{"formula": "Ca2AuZn7", "sg": "P-4m2, no. 115", "xc": "DFT (r2SCAN)", "width of hyperbolic range [eV]": 0.00, "mean interband ε2 from 800 to 2500 nm": 40}
{"formula": "Hf4GaSnC2", "sg": "P-6m2, no. 187", "xc": "DFT (r2SCAN)", "width of hyperbolic range [eV]": 0.00, "mean interband ε2 from 800 to 2500 nm": 27}
{"formula": "Sr3Pd4Bi4", "sg": "Immm", "xc": "r²SCAN+rVV10", "width of hyperbolic range [eV]": 0.14, "mean interband ε2 from 800 to 2500 nm": 21}
{"formula": "MnIrPdAl", "sg": "I-4m2", "xc": "DFT (r2SCAN)", "width of hyperbolic range [eV]": 0.00, "mean interband ε2 from 800 to 2500 nm": 35}
{"formula": "Y5Ga2Sb", "sg": "I4/mcm, no. 140", "xc": "DFT (r2SCAN)", "width of hyperbolic range [eV]": 0.00, "mean interband ε2 from 800 to 2500 nm": 25}
{"formula": "Ni3Al2", "sg": "P63/mmc", "xc": "DFT (r2SCAN)", "width of hyperbolic range [eV]": 0.00, "mean interband ε2 from 800 to 2500 nm": 57}
{"formula": "La2IrAgAu", "sg": "P4/nmm, no. 129", "xc": "DFT (r2SCAN)", "width of hyperbolic range [eV]": 0.00, "mean interband ε2 from 800 to 2500 nm": 27}
{"formula": "V6IrAl", "sg": "Amm2, no. 38", "xc": "DFT (r2SCAN)", "width of hyperbolic range [eV]": 0.00, "mean interband ε2 from 800 to 2500 nm": 66}
{"formula": "BaIn", "sg": "I4/mmm, no. 139", "xc": "DFT (r2SCAN)", "width of hyperbolic range [eV]": 0.00, "mean interband ε2 from 800 to 2500 nm": 25}
{"formula": "Sr2Pd4InSn", "sg": "P-3m1, no. 164", "xc": "DFT (r2SCAN)", "width of hyperbolic range [eV]": 0.00, "mean interband ε2 from 800 to 2500 nm": 9.3}
{"formula": "Sr2PtAgN", "sg": "P4/mmm, no. 123", "xc": "DFT (r2SCAN)", "width of hyperbolic range [eV]": 0.00, "mean interband ε2 from 800 to 2500 nm": 15}
{"formula": "Hf3Rh2Pd", "sg": "Cmmm, no. 65", "xc": "DFT (r2SCAN)", "width of hyperbolic range [eV]": 0.00, "mean interband ε2 from 800 to 2500 nm": 26}